Simulation summary

When Fm-3m Pt(111) on P63mc MoN(11-20), fit 2 is calculated with r2SCAN+rVV10, the work of separation is 3.87 J/m², the shortest distance across is 2.09 Å and the contact potential is 1.67 eV. We ran r2SCAN+rVV10 on Im-3m W(110) on Pnma Ir2Si(010) and found that its work of separation is 6.15 J/m², its shortest distance across is 2.55 Å and its contact potential is -0.0901 eV. We ran r2SCAN+rVV10 on a Pt(100)/BaO(100) junction (remark: this method failed a lab check: work of separation) and found that its work of separation is 1.37 J/m². When a Nb(110)/NaCl(100) junction is calculated with r2SCAN+rVV10 (remark: this method failed a lab check: work of separation), the work of separation is 0.420 J/m². When a NaBr(110)/K2PtCl4(001) junction, coincidence cell 2 is calculated with r2SCAN+rVV10, the work of separation is 0.211 J/m², the shortest distance across is 2.73 Å and the interface dipole is 1.72 eV. We ran r2SCAN+rVV10 on a Li2PdO2(001)/Ag4SiO4(101) junction and found that its work of separation is 1.02 J/m², its shortest distance across is 1.91 Å and its interface dipole is -0.554 eV. When a MgTa2O6(100)/cubic GaN(110) junction is calculated with r2SCAN+rVV10, the work of separation is 3.30 J/m², the shortest distance across is 1.86 Å and the interface dipole is 0.721 eV. When a BiI3(0001)/Ag2ZnSiS4(010) junction is calculated with r2SCAN+rVV10, the work of separation is 0.227 J/m², the shortest distance across is 3.17 Å and the interface dipole is -0.300 eV. We ran r2SCAN+rVV10 on F-43m BP(110) on Pa-3 SrN2O6(110) and found that its work of separation is 0.679 J/m², its shortest distance across is 1.52 Å and its interface dipole is 1.01 eV. We ran r2SCAN+rVV10 on a Bi2Se3(0001)/ZnGeO3(0001) junction and found that its work of separation is 0.418 J/m², its shortest distance across is 2.78 Å and its interface dipole is -0.643 eV. We ran r2SCAN+rVV10 on a LaGa2(0001)/BaCu2Se2(101) junction (remark: this method failed a lab check: work of separation) and found that its work of separation is 1.82 J/m². When a Ge(111)/CaGeN2(110) junction, coincidence cell 2 is calculated with r2SCAN+rVV10, the work of separation is 1.66 J/m², the shortest distance across is 1.88 Å and the interface dipole is 1.81 eV. When a CaSO4(100)/hexagonal MoTe2(0001) junction is calculated with r2SCAN+rVV10, the work of separation is 0.296 J/m², the shortest distance across is 3.36 Å and the interface dipole is -0.0476 eV. We ran r2SCAN+rVV10 on P-3m1 La2O3(0001) on P63mc ZnS(0001)A [4H polytype] and found that its work of separation is 0.944 J/m², its shortest distance across is 1.99 Å and its interface dipole is -1.52 eV. We ran r2SCAN+rVV10 on Fm-3m CaF2(111) on C2/c BiO2(001), fit 2 and found that its work of separation is 0.620 J/m², its shortest distance across is 2.27 Å and its interface dipole is -0.890 eV. We ran r2SCAN+rVV10 on a PbClF(001)/hexagonal CdS(10-10) junction and found that its work of separation is 0.340 J/m², its shortest distance across is 3.01 Å and its interface dipole is 0.189 eV. We ran r2SCAN+rVV10 on a Pt(111)/NbB(010) junction, coincidence cell 3 and found that its work of separation is 5.62 J/m², its shortest distance across is 2.52 Å and its contact potential is 1.74 eV. We ran r2SCAN+rVV10 on a BeTe(110)/GaAs(110) junction and found that its work of separation is 1.41 J/m², its shortest distance across is 2.22 Å and its interface dipole is -0.102 eV. We ran r2SCAN+rVV10 on a SnF4(001)/t-HfO2(001) junction and found that its work of separation is 1.17 J/m², its shortest distance across is 2.02 Å and its interface dipole is 1.82 eV. We ran r2SCAN+rVV10 on Cmce Ga(100) on P-3m1 MgBe2N2(0001) (remark: this method failed a lab check: work of separation) and found that its work of separation is 0.535 J/m². We ran r2SCAN+rVV10 on a ZnTe(110)/PbS(110) junction, coincidence cell 3 and found that its work of separation is 0.826 J/m², its shortest distance across is 2.33 Å and its interface dipole is 0.760 eV. When a BaTe(100)/SnO(001) junction is calculated with r2SCAN+rVV10, the work of separation is 0.281 J/m², the shortest distance across is 3.76 Å and the interface dipole is -0.0733 eV. When a Mo2B(001)/GaP(100) junction is calculated with r2SCAN+rVV10 (remark: this method failed a lab check: work of separation), the work of separation is 3.73 J/m². When a SrMg2N2(0001)/As2Te3(001) junction is calculated with r2SCAN+rVV10, the work of separation is 0.521 J/m², the shortest distance across is 2.66 Å and the interface dipole is -0.975 eV.